| Crystal | Space group | Case | Theory | Remark | Result |
|---|---|---|---|---|---|
| ZnInGaO4 | R3m | P_{O}, ordered arrangement assumed, O-site local environment: 3 × Ga, 1 × Zn, charge q = +1, relaxed structure with off-center P | DFT-r2SCAN | - | on-site IFC of P (softest axis) 15.6 eV/Å²; P self-force constant in the principal direction of intermediate stiffness 28.3 eV/Å²; largest eigenvalue of the on-site force-constant matrix of P 28.7 eV/Å² |
| CHCHO* dissociation to C2H2* + O* at the (0001) surface of ruthenium | - | - | RPBE//rev-vdW-DF2 | - | activation barrier relative to the adsorbed reactant 1.19 eV |
| elementary step Al(CH3)2BrCl* + TiBr3* → Ti(CH3)Br3* + Al(CH3)BrCl* on the Al-terminated (110) surface of γ-TiAl | - | - | harmonic transition-state theory on RPBE//rev-vdW-DF2 | may include the slab's own magnetism; only an estimate, as no saddle converged; further bonds break past the saddle | log₁₀(k_1/s⁻¹), forward step, per site with θ = 1 for each adsorbed reactant, T = 200 °C -1.3; log₁₀(k_1/s⁻¹), forward step, per site with θ = 1 for each adsorbed reactant, T = 300 °C 0.9; log₁₀(k_1/s⁻¹), forward step, per site with θ = 1 for each adsorbed reactant, T = 400 °C 2.5 |
| a 2-atom Al cluster on 4H-SiC(0001), with one H on each top Si atom | - | lowest form found, unreacted with the surface | HSE06+D3(BJ)//r2SCAN+rVV10 | the same calculation in r2SCAN+rVV10 missed its lab check | cluster binding energy per atom vs. separated adatoms on the surface (positive = bound) 0.70 eV; E_(N−1) + E_1 − E_N (adsorbed clusters and isolated adatom) 1.41 eV; binding energy per atom relative to free atoms (positive = bound) 1.25 eV |
| free-standing (0001) film of 10 cation layers cut from layered hexagonal (P63/mmc) ZnO | - | 3.4 x 3.4 x 4.4 Å reference cell for hkl, uncovered surfaces | r2SCAN+rVV10 | this method missed its lab check | interlayer relaxation between cation layers 1 and 2 relative to the bulk (numbered from the surface, averaged over both faces) -2.2 %; interlayer relaxation between cation layers 2 and 3 relative to the bulk (numbered from the surface, averaged over both faces) 0.4 %; interlayer relaxation between cation layers 3 and 4 relative to the bulk (numbered from the surface, averaged over both faces) -0.2 %; interlayer relaxation between cation layers 4 and 5 relative to the bulk (numbered from the surface, averaged over both faces) -0.2 %; interlayer relaxation between cation layers 5 and 6 relative to the bulk (numbered from the surface, averaged over both faces) -0.2 % |
| (111) face of TiN with a full O adlayer, one-third H-capped, occupying the positions of the missing next N layer | - | C atom (in C4HF5, which has no bond to the surface; bonded to H and 2 C) of reacted hexafluorobutadiene (split into C4HF5 (with H from the slab, with no bond to the surface) and HF (with H from the slab, with no bond to the surface)), coverage = 1.08/nm2 | r2SCAN on r2SCAN+rVV10 geometries | an idealized termination; other products may be lower; a charge-transfer final state, so the main line may lie higher | Bader charge on C in the core-hole state, including the charge of the hole -1.20 e; gain in QTAIM electron population of the adsorbate due to the core hole (exaggerates the charge transfer) 0.49 |
| pristine Si-terminated (100) surface of MnP-type PtSi | - | cleavage plane chosen to leave the surface layer 0.96 Å above the adjacent (Pt) layer, primitive (1×1) cell | PBEsol + Boltzmann transport | the same calculation in r2SCAN missed its lab check on pure metals | fraction of drift momentum lost in surface scattering, 1 - p (0 if specular) 0.223; excess resistivity × film thickness per surface, thick-film limit, mean over current directions 6.72 μΩ cm nm; Δρ·d per surface, thick-film limit, I ∥ [010] 11.82 μΩ cm nm; Δρ·d per surface, thick-film limit, I ∥ [001] 1.76 μΩ cm nm; surface diffuseness 1 − p of the unrelaxed structure (0 = fully specular) 0.312; excess resistivity × film thickness per surface, thick-film limit, assuming completely diffuse surface scattering 30.10 μΩ cm nm |
| the gas-phase dissociative ionization e⁻ + AsF → As⁺ + F + 2 e⁻ | - | - | PBE0-D3(BJ)//ωB97X-D3(BJ) | not checked against measurements; an atom's spin-orbit lowering may be too small | thermodynamic threshold energy at 0 K 13.98 eV |
| breithauptite (NiSb) | P6_3/mmc | at the r2SCAN equilibrium geometry | DFT-r2SCAN | - | specific Sharvin conductance, (0001) plane 0.787 ×10¹⁵ S/m²; specific Sharvin conductance, (10-10) plane 0.757 ×10¹⁵ S/m²; specific Sharvin conductance, (11-20) plane 0.760 ×10¹⁵ S/m²; specific Sharvin conductance, (10-11) plane 0.736 ×10¹⁵ S/m² |
| alpha-quartz SiO2 | P3221 | Ir on Si's site, charge -3, spin 1, about C1 symmetry, nucleus: Ir with 4 O at 1.91 to 2.18 Å and 1 Si at 2.23 Å, part of the defect and with the most spin | DD-PBE0 on HSE06 geometries | transition-metal guests' couplings missed their lab check; the ground state is unsure; the orbital term is left out, and may be large; the isotropic part lacks core polarization | axial ¹⁹³Ir hyperfine coupling b (A∥ = a + 2b) -14.2 MHz |
| amorphous Ga-Zn oxide (Ga:Zn = 2:1) | - | O atom (bonded to 2 Ga and 1 Zn at 1.84 to 1.98 Å), defect-free, quenched sample 2 | HSE06 on r2SCAN geometries | such values missed their lab check; a learned potential made the glass | nuclear quadrupole coupling constant C_Q of ¹⁷O 6.13 MHz |
| native copper oxide modeled as Cu2O(100) with 5.6 bridging OH nm⁻² | - | reaction MoCp2H2 → MoH(C5H5)2* + H* (MoCp2H2 = bis(cyclopentadienyl)dihydridomolybdenum), 1.43 nm² surface unit cell, gas-phase pressure of 10 Pa | transition-state theory on HSE06-D3(BJ)//r2SCAN+rVV10 | r2SCAN+rVV10 missed its lab check on sticking probabilities; a lower path may exist; the product can fall back, so it assumes a further step that takes 1 s | common logarithm of the net per-site reaction rate in s⁻¹ at 150 °C, competition from other reactions ignored -13.1; common logarithm of the net per-site reaction rate in s⁻¹ at 250 °C, competition from other reactions ignored -10.6; common logarithm of the net per-site reaction rate in s⁻¹ at 350 °C, competition from other reactions ignored -9.1; common logarithm of the net per-site reaction rate in s⁻¹ at 450 °C, competition from other reactions ignored -9.0 |
| bare Ge(100) in the p(2×2) buckled-dimer reconstruction | - | C atom (in CH3; bonded to 3 H, and to Ge of the surface) of reacted InMe3 (split into C2H6In (on Ge) and CH3 (on Ge)), coverage = 0.78/nm2 | HSE06 ΔSCF on r2SCAN+rVV10 geometries | its lab check passed, but had no case like this; other products may be lower | C 1s core ionization energy (relative to the vacuum level of the surface with no adsorbate, calibrated using one experimental peak) 288.57 eV |
| amorphous multicomponent oxide with In, Ga and Zn cations in a mole ratio of 4:2:3 | - | In atom (neighbours O at 2.10, 2.21, 2.25 and 2.32 Å; H at 1.75 Å; nearest metal Ga at 3.06 Å; 1.75 Å from the defect) at interstitial H (charge -1; as H on metal; nearest metals In at 1.7 Å, In at 2.1 Å, Zn at 2.9 Å, Ga at 3.0 Å and In at 3.1 Å) | DFT-r2SCAN | such values missed their lab check, which had only other elements; a learned potential made the glass; usually not the lowest form at this charge | ¹¹⁵In NQCC (C_Q) -432 MHz; η_Q 0.34 |
| clean Mo(110) | - | adsorbed product of the step BCl3 → BCl2* + Cl*, coverage = 0.89/nm2 | r2SCAN on r2SCAN+rVV10 geometries | the product may have lower forms | surface work function in the presence of the adsorbate 4.49 eV |
| beta-Si3N4 | P6_3/m | Hf_{Si}-Mg_{Si} associate, charge 0, C1 symmetry, local vibrational mode: the 2nd highest of 4, mostly of atoms other than the defect's Mg | RPBE at r2SCAN's lattice | may lie within the host's longitudinal optical band | vibrational frequency in the harmonic approximation 1157 cm^-1 |